{"compound": "AgNCO", "space_group": "P21/m", "system": "Sn substituting for N, 1 in 8", "method": "r2SCAN", "net spin moment of the cell [μB]": 1, "largest spin moment on one atom [μB]": 0.101}
{"compound": "NaLuSe₂ (sodium lutetium selenide)", "space_group": "#166", "system": "(112̄0) facet, film thickness 8.0 Å", "method": "HSE06", "calculated band gap [eV]": 3.07}